Calculated properties

crystal & symmetry & system & functional & remark & result & lab value \\
\hline
ordered Sc$_{0.5}$Al$_{0.5}$N & #123 & neutral missing Al atom, 32-atom cell, from the pure elements & LDA & doubtful: it includes the strain energy of another functional's geometry & formation energy E$_f$ 6.59 eV & - \\
VCl$_3$ & #148 & 2D sheet, 1 layer & LDA & - & density of states within about 0.2 eV of the Fermi energy 1.010 states/eV per atom; spin polarization ratio near the Fermi energy 100 %; max. atomic spin moment m$_s$ 1.778 Bohr magnetons & - \\
ErP & Fm-3m & Ge substituting for P, 12.5% Ge & PBE & doubtful: the cells may be in different spin or electronic states, so their differences needn't come from the stated change & cell parameter a 5.672 Å; mean dopant–neighbour distance over the 6 closest atoms 2.897 Å; ΔV$_{atom}$/V$_{atom}$ 1.447 % & - \\
V$_2$N (1 1 0) & #141 & 4.2 Å film & PBE & doubtful: it includes the strain energy of another functional's geometry & surface energy γ 2.78 J m-2 & - \\
TiSSe & #156 & - & PBE+D3(BJ) & - & mean atomic volume 19.3 Å^3/atom & - \\
ordered Ga$_{0.4}$Al$_{0.6}$Sb & #160 & neutral O interstitial defect, 30-atom cell & PBE & - & maximum host-atom displacement 0.679 Å & - \\
Sb$_2$Se$_3$ & #62 & 2D sheet, 3 layers & LDA & - & EA 4.56 eV & Sb2Se3 (Pnma): electron affinity 4.15 eV \\
NbMo$_2$ & #164 & Sn dopant on a Nb site, under +2.4% of biaxial strain in the (0001) plane ({111} on the underlying cubic axes), 25% Sn & PBEsol & - & density of states within about 0.4 eV of the Fermi energy 0.626 states/eV per atom & - \\